Simulation summary

Compound; Symmetry; System; Method; Result
PdAu7Ag4; P-1, No. 2; neutral Ag-on-Au antisite (site 4 of 4), cell size N_atoms = 24; r²SCAN; near-Fermi-level density of states (DOS, window half-width ≈ 0.4 eV) 0.259 states/eV per atom
Ta4VRe6Si; Amm2, No. 38; -; GGA-PBEsol; "near-Fermi-level density of states (DOS, window half-width ≈ 0.4 eV) 0.442 states/eV per atom; E_mix (ref. V5Re6Si and Ta5Re6Si, both Cmmm) 25.94 meV atom⁻¹"
FrGaP; Immm, No. 71; neutral Ga-on-P antisite, cell size N_atoms = 30; r²SCAN; near-Fermi-level density of states (DOS, window half-width ≈ 0.4 eV) 0.224 states/eV per atom
BaCuAlSi2; I-4m2, No. 119; Zn substitutional on Si, 1-in-10 replacement; r²SCAN; near-Fermi-level density of states (DOS, window half-width ≈ 0.4 eV) 0.211 states/eV per atom
Sc5BiSe4; Immm, No. 71; neutral Se-site vacancy (site 2 of 2), cell size N_atoms = 30; r²SCAN; near-Fermi-level density of states (DOS, window half-width ≈ 0.4 eV) 0.590 states/eV per atom
Sc4Os7Ge6; Im-3m, No. 229; -; GGA-PBEsol; near-Fermi-level density of states (DOS, window half-width ≈ 0.4 eV) 0.713 states/eV per atom
MgYCu; P-62m; Lu substituting for Y, 11.1% Lu; r²SCAN; near-Fermi-level density of states (DOS, window half-width ≈ 0.4 eV) 0.794 states/eV per atom
Ti6InSb2; P-62m; -; HSE; near-Fermi-level density of states (DOS, window half-width ≈ 0.4 eV) 0.413 states/eV per atom
Ti3CAsN; P-3m1, No. 164; S substitutional on N, 1-in-8 replacement; HSE; near-Fermi-level density of states (DOS, window half-width ≈ 0.4 eV) 0.315 states/eV per atom
ordered YSe0.75S0.25; Pm-3m, No. 221; neutral Se-site vacancy, cell size N_atoms = 32; vdW-DF-cx; near-Fermi-level density of states (DOS, window half-width ≈ 0.4 eV) 0.530 states/eV per atom
D022 tantalum trialuminide; -; -; DFT-LDA; near-Fermi-level density of states (DOS, window half-width ≈ 0.4 eV) 0.183 states/eV per atom
Ti6Bi2N; P-3m1, No. 164; -; r²SCAN; near-Fermi-level density of states (DOS, window half-width ≈ 0.4 eV) 0.963 states/eV per atom
ZrNi2Si2; Fmmm, No. 69; -; GGA-PBEsol; near-Fermi-level density of states (DOS, window half-width ≈ 0.4 eV) 0.607 states/eV per atom
AuCu2Sn3; R-3c, No. 167; -; HSE; near-Fermi-level density of states (DOS, window half-width ≈ 0.4 eV) 0.289 states/eV per atom
W3SnS4Se4; Pm, No. 6; neutral Se-site vacancy (site 1 of 4), cell size N_atoms = 24; rev-vdW-DF2; near-Fermi-level density of states (DOS, window half-width ≈ 0.4 eV) 0.194 states/eV per atom
BaPtGa3; C2/c; Cd substituting for Ga (5-fold site), 1 in 18; GGA-PBEsol; near-Fermi-level density of states (DOS, window half-width ≈ 0.4 eV) 0.468 states/eV per atom
Ti2Ni; Fd-3m, No. 227; La substitutional on Ti (14-fold site), 1-in-16 replacement; r2SCAN+rVV10; near-Fermi-level density of states (DOS, window half-width ≈ 0.4 eV) 1.350 states/eV per atom
TiZrCN; R3m, No. 160; -; TM; near-Fermi-level density of states (DOS, window half-width ≈ 0.4 eV) 0.296 states/eV per atom
Nb2FeB2; P4/mbm; neutral Fe-on-Nb antisite, 30-atom cell; HSE12s; "near-Fermi-level density of states (DOS, window half-width ≈ 0.4 eV) 0.231 states/eV per atom; spin polarisation in the vicinity of the Fermi level 11.31 %; cell spin magnetic moment 18.6 Bohr magnetons; maximum atom-resolved spin moment 3.404 Bohr magnetons"
CoSn2; I4/mcm; Cr substituting for Co, 1 in 8; AM05; "near-Fermi-level density of states (DOS, window half-width ≈ 0.4 eV) 0.615 states/eV per atom; spin polarisation in the vicinity of the Fermi level -1.77 %; cell spin magnetic moment 2.447 Bohr magnetons; maximum atom-resolved spin moment 2.582 Bohr magnetons"
Zr2PtPdGa2; P-6m2, No. 187; neutral Pt-on-Zr antisite, cell size N_atoms = 36; GGA-PBEsol; near-Fermi-level density of states (DOS, window half-width ≈ 0.4 eV) 0.582 states/eV per atom
Mg2ScPd2; P-3m1; Zn substituting for Mg, 1 in 12; HSE; near-Fermi-level density of states (DOS, window half-width ≈ 0.4 eV) 0.444 states/eV per atom
IrRh2CoO8; Cmmm; neutral O vacancy (next to 1 Co and 2 Rh), 24-atom cell; GGA-PBEsol; near-Fermi-level density of states (DOS, window half-width ≈ 0.4 eV) 0.606 states/eV per atom
NbPd2; Immm, No. 71; vanadium substitutional on Nb, 1-in-9 replacement; GGA-PBEsol; near-Fermi-level density of states (DOS, window half-width ≈ 0.4 eV) 0.654 states/eV per atom
Pt12PdIn3; P4/mmm, No. 123; Ge substitutional on In (site 1 of 2), 1-in-6 replacement; GGA-PBEsol; near-Fermi-level density of states (DOS, window half-width ≈ 0.4 eV) 0.819 states/eV per atom
D019 Fe3Sn; P63/mmc; Cr substituting for Fe, 1 in 18; HSE; "near-Fermi-level density of states (DOS, window half-width ≈ 0.4 eV) 0.319 states/eV per atom; spin polarisation in the vicinity of the Fermi level -21.49 %; cell spin magnetic moment 54.42 Bohr magnetons; maximum atom-resolved spin moment 3.685 Bohr magnetons"
HfTaPtS6; Cm, No. 8; -; r2SCAN+D3(BJ); near-Fermi-level density of states (DOS, window half-width ≈ 0.4 eV) 0.398 states/eV per atom
La2Co2Si; R-3m, No. 166; neutral native La interstitial, cell size N_atoms = 35; r2SCAN+SOC; near-Fermi-level density of states (DOS, window half-width ≈ 0.4 eV) 0.940 states/eV per atom
Co2FeAl; Fm-3m, No. 225; Ti substitutional on Al, 1-in-8 replacement; GGA-PBEsol; "near-Fermi-level density of states (DOS, window half-width ≈ 0.4 eV) 0.553 states/eV per atom; cell spin magnetic moment 40.06 Bohr magnetons; maximum atom-resolved spin moment 2.757 Bohr magnetons"
Mn2Au3Al; P4mm; Pt substituting for Au (next to 4 Al, 1 Au and 5 Mn), 1 in 12; MS0; "near-Fermi-level density of states (DOS, window half-width ≈ 0.4 eV) 0.290 states/eV per atom; spin polarisation in the vicinity of the Fermi level -0.94 %; cell spin magnetic moment 34.91 Bohr magnetons; maximum atom-resolved spin moment 4.179 Bohr magnetons"
Zr2AgSe4; I41/amd, No. 141; Hf substitutional on Zr, 1-in-8 replacement; MVS; near-Fermi-level density of states (DOS, window half-width ≈ 0.4 eV) 0.432 states/eV per atom
HfPd8Al2; Immm; neutral Hf interstitial, 33-atom cell; r2SCAN+SOC; near-Fermi-level density of states (DOS, window half-width ≈ 0.4 eV) 0.289 states/eV per atom